Calculated properties

compound  symmetry  case  functional  result
SrAu₂GeSe₄  #23  -  DFT-HSE06  calculated minimum vertical gap between the valence and conduction bands 1.44 eV
Rb₃Ag₂F₆  #139  -  DFT-r2SCAN  bulk modulus B0 42 GPa
InTa₃O₉  #11  (102)-oriented surface  r²SCAN+rVV10  surface energy per unit area 1.17 J/m²
Cs₄Fe₂O₅  #15  -  r²SCAN+U+rVV10  formation energy per atom -1.68 eV/atom